Calculated properties

We ran r2SCAN on a neutral vacant N site (VN) (5-fold site) in NaSi2N3 [Cm] (simulation box of 36 atoms) and found that its net magnetic moment of the simulation cell (spin only) is 1 μ_B and its highest spin magnetic moment among all atomic sites is 0.184 μ_B.
We ran LDA on a neutral P interstitial (P_i) in Ga4NP3 [P-4m2] (simulation box of 32 atoms) and found that its net magnetic moment of the simulation cell (spin only) is 0.926 μ_B and its highest spin magnetic moment among all atomic sites is 0.182 μ_B.
When a Ta atom occupying a Hf lattice site (TaHf) in HfO2 [P4_2/nmc] (1 in every 8 substituted) is calculated with PBEsol, the net magnetic moment of the simulation cell (spin only) is 1 μ_B and the highest spin magnetic moment among all atomic sites is 0.678 μ_B.
We ran BLYP on an As atom occupying an O lattice site (AsO) (next to 1 Si and 2 Ti) in TiSiO4 [Pmn2_1] (x_As = 6.25%) (remark: doubtful) and found that its net magnetic moment of the simulation cell (spin only) is 0.202 μ_B and its highest spin magnetic moment among all atomic sites is 0.089 μ_B.
We ran PBE on a Pb atom occupying an Al lattice site (PbAl) in alpha-AlCaF5 (1 in every 4 substituted) and found that its net magnetic moment of the simulation cell (spin only) is 1 μ_B and its highest spin magnetic moment among all atomic sites is 0.166 μ_B.
We ran r2SCAN on a neutral vacant O site (VO) (4-fold site) in NbLaBa2O6 [C2/m] (simulation box of 40 atoms) (remark: doubtful: the moment doesn't fit the electron count, so bands are partly filled on this k-mesh) and found that its net magnetic moment of the simulation cell (spin only) is 1.105 μ_B and its highest spin magnetic moment among all atomic sites is 0.101 μ_B.
We ran LDA on an As atom occupying a Se lattice site (AsSe) in chalcopyrite GaAgSe2 (1 in every 16 substituted) and found that its net magnetic moment of the simulation cell (spin only) is 0.926 μ_B and its highest spin magnetic moment among all atomic sites is 0.372 μ_B.
When an As atom occupying a S lattice site (AsS) in a sheet of MoSSe (x_As = 14.3%) is calculated with PW91 (remark: doubtful: the moment doesn't fit the electron count, so bands are partly filled on this k-mesh), the net magnetic moment of the simulation cell (spin only) is 0.559 μ_B and the highest spin magnetic moment among all atomic sites is 0.071 μ_B.
We ran PBEsol on a neutral vacant O site (VO) (site 6 of 8) in Ta8Ag2O21 [C2/m] (simulation box of 31 atoms) and found that its net magnetic moment of the simulation cell (spin only) is 1.95 μ_B and its highest spin magnetic moment among all atomic sites is 0.446 μ_B.
When a neutral F vacancy (next to 1 Mn and 2 Ni) in MnNiF4 [Cmmm] (24-atom cell) is calculated with LDA (remark: not the ground state), the net magnetic moment of the simulation cell (spin only) is 26.99 μ_B and the highest spin magnetic moment among all atomic sites is 4.863 μ_B.
We ran HSE03 on an Al atom occupying a Ge lattice site (AlGe) in a sheet of GeCrTe3 (1 in every 6 substituted) and found that its net magnetic moment of the simulation cell (spin only) is 17 μ_B and its highest spin magnetic moment among all atomic sites is 3.362 μ_B.
We ran PBEsol on a neutral vacant Sb site (VSb) in ordered AlAs0.5Sb0.5 [P3m1] (simulation box of 36 atoms) (remark: doubtful) and found that its net magnetic moment of the simulation cell (spin only) is 0.406 μ_B and its highest spin magnetic moment among all atomic sites is 0.021 μ_B.